{"formula": "(110) MnNb4Ta3 surface", "sg": "P4/mmm", "case": "11.3 Å thick layer", "xc": "HISS", "calculated E_gap [eV]": 0.00}